First-principles data

With HISS, we obtain for an H interstitial near the Al$_{2}$O$_{3}$/Al$_{0.25}$Ga$_{0.75}$N(0001) interface (5.0 Å into the Al0.25Ga0.75N from interface 2, the N face, (000-1), of Al0.25Ga0.75N against Al2O3, bonded to 1 Ga + 1 N at charge +1, bonded to 1 Al + 2 Ga at charge -1, Fermi level at the VBM of Al0.25Ga0.75N, against H2 molecules) (remark: one site in one model; not checked against measurements) an E$_{f}$ (q = +1) of -1.21 eV, an E$_{f}$ (q = 0) of 3.10 eV and an E$_{f}$ (q = -1) of 5.55 eV.